Y6Zn5Al (Cmmm), point defect Al_Y^0 (next to 1 Al and 7 Zn), 36 atoms per supercell, pure elements as reference
functional: HSE06 hybrid DFT
remark: doubtful: it includes the strain energy of another functional's geometry
defect formation energy: 0.7 eV

HfTiNi2Cu2Ga2 (P-4m2), neutral Hf vacancy, 32-atom cell, from the pure elements
functional: SG4
remark: doubtful: it includes the strain energy of another functional's geometry
defect formation energy: 1.2 eV

Ge8S3Se5 (P1), point defect v_S^0 (site 1 of 2), 32 atoms per supercell, pure elements as reference
functional: optB86b-vdW
remark: doubtful: it includes the strain energy of another functional's geometry
defect formation energy: 2.4 eV

Ag5CuSn2 (Fmm2), point defect v_Cu^0, 32 atoms per supercell, pure elements as reference
functional: r2SCAN+SOC
remark: doubtful: it includes the strain energy of another functional's geometry
defect formation energy: 0.1 eV

NbWMo2Si8 (I4/mmm), neutral Si vacancy (next to 4 Mo, 1 Nb and 5 Si), 24-atom cell, from the pure elements
functional: MS2
remark: doubtful: it includes the strain energy of another functional's geometry
defect formation energy: 3.1 eV

Fe15Ni (Pm-3m), point defect v_Fe^0 (site 1 of 4), 32-site supercell, μ_Ni at the Ni-rich limit
functional: DFT (PBEsol)
defect formation energy: 2.0 eV

In3Ga4As2Sb5 (P1), point defect v_Sb^0 (site 4 of 5), 28 atoms per supercell, pure elements as reference
functional: HSE06 hybrid DFT
remark: doubtful: it includes the strain energy of another functional's geometry
defect formation energy: 2.9 eV

Ca5Mg4Al (P4/mmm), point defect v_Ca^0 (site 1 of 3), 40 atoms per supercell, pure elements as reference
functional: DFT (PBEsol)
remark: doubtful
defect formation energy: 1.3 eV

Ta3V3Rh2 (R32), point defect Va_Rh^0, 32 atoms per supercell, pure elements as reference
functional: rev-vdW-DF2
remark: doubtful: it includes the strain energy of another functional's geometry
defect formation energy: 4.8 eV

GeSi8C (Cm), point defect v_C^0, 60 atoms per supercell, pure elements as reference
functional: r2SCAN+SOC
remark: doubtful: it includes the strain energy of another functional's geometry
defect formation energy: 1.3 eV

Ca2Cu4ZnGa3 (P-4m2), neutral Cu-on-Ga antisite (5-fold site), 30-atom cell, from the pure elements
functional: DFT (PBEsol)
defect formation energy: 1.0 eV

Rb2Si2Se5 (C2/c), point defect v_Se^0 (site 6 of 6), 36 atoms per supercell, pure elements as reference
functional: r2SCAN meta-GGA
defect formation energy: 1.6 eV

SrPdRhGe2 (P4/nmm), point defect Ge_Pd^0, 30 atoms per supercell, pure elements as reference
functional: SG4
remark: doubtful: it includes the strain energy of another functional's geometry
defect formation energy: 0.5 eV

Mg3Y3CuGe2 (P-62m), point defect Cu_Y^0, 27 atoms per supercell, pure elements as reference
functional: DFT (PBEsol)
defect formation energy: 2.8 eV

TiFePd4 (Cmmm), point defect Pd_Fe^0, 36 atoms per supercell, pure elements as reference
functional: r2SCAN meta-GGA
remark: doubtful
defect formation energy: -0.6 eV

Hf3Ti2In3 (P63/mcm), point defect Hf_Ti^0, 32 atoms per supercell, pure elements as reference
functional: MACE-MPA-0 (machine-learned potential)
defect formation energy: 0.2 eV

Pt2S2SeTe (Cm), neutral S-on-Pt antisite (next to 3 S, 1 Se and 2 Te), 36-atom cell, from the pure elements
functional: vdW-DF2
remark: doubtful: it includes the strain energy of another functional's geometry
defect formation energy: 1.5 eV

Li2Cu2TeO6 (C2/m), point defect Cu_Li^0, 33 atoms per supercell, pure elements as reference
functional: r2SCAN+D3(BJ)-ATM
remark: doubtful: it includes the strain energy of another functional's geometry
defect formation energy: 3.6 eV

NbO-type MoN, point defect v_N^0, 24-site supercell, μ_Mo at the Mo-rich limit
functional: r2SCAN meta-GGA
defect formation energy: 1.8 eV

Ga3Al3P4As2 (Pm), neutral Ga vacancy (next to 4 P), 24-atom cell, from the pure elements
functional: HSE06 hybrid DFT
remark: doubtful: it includes the strain energy of another functional's geometry
defect formation energy: 5.4 eV

HfZr3P4 (P3m1), neutral P vacancy (site 2 of 4), 32-atom cell, from the pure elements
functional: DFT (PBEsol)
defect formation energy: 3.9 eV

Ca2Ag4Zn3Al (P-4m2), point defect v_Ag^0 (site 2 of 3), 30 atoms per supercell, pure elements as reference
functional: optB88-vdW
remark: doubtful: it includes the strain energy of another functional's geometry
defect formation energy: 0.7 eV

Ti6Ir7Al16 (Fm-3m), point defect v_Ti^0, 29 atoms per supercell, pure elements as reference
functional: DFT (PBEsol)
defect formation energy: 2.6 eV

Ta5C2N3 (Cm), point defect v_Ta^0 (site 1 of 5), 30 atoms per supercell, pure elements as reference
functional: vdW-DF3-opt1
remark: doubtful: it includes the strain energy of another functional's geometry
defect formation energy: 4.2 eV

GaAl2N2P (P1), point defect v_Al^0 (site 2 of 4), 24 atoms per supercell, pure elements as reference
functional: OFR2
remark: doubtful: it includes the strain energy of another functional's geometry
defect formation energy: 3.5 eV

Sn2Si4C3Ge3 (P1), point defect v_C^0 (next to 3 Si), 24 atoms per supercell, pure elements as reference
functional: HSE06 hybrid DFT
remark: doubtful: it includes the strain energy of another functional's geometry
defect formation energy: -1.1 eV

La3Rh7Au2 (C2/m), point defect v_Rh^0 (6-fold site), 36 atoms per supercell, pure elements as reference
functional: r2SCAN meta-GGA
defect formation energy: 2.2 eV

Pt2PdAu9 (P4/mmm), point defect v_Au^0 (site 1 of 4), 24 atoms per supercell, pure elements as reference
functional: PET-OMat-S (machine-learned potential)
defect formation energy: 0.9 eV

MgCdSSe (Cm), neutral Se-on-S antisite (next to 2 Cd and 2 Mg), 36-atom cell, from the pure elements
functional: MACE-MPA-0 (machine-learned potential)
defect formation energy: 0.2 eV

NbMn2 (P63/mmc), neutral Mn vacancy (site 1 of 2), 36-atom cell, Nb-rich
functional: r2SCAN meta-GGA
defect formation energy: 2.3 eV

Sr3Pd4Sb4 (Pmmm), point defect v_Sr^0 (12-fold site), 33 atoms per supercell, pure elements as reference
functional: HSE06 hybrid DFT
remark: doubtful: it includes the strain energy of another functional's geometry
defect formation energy: 3.9 eV

V3P (Pm-3n), point defect Va_P^0, 32-site supercell, μ_V at the V-rich limit
functional: HSE06 hybrid DFT
remark: doubtful: it includes the strain energy of another functional's geometry
defect formation energy: 3.6 eV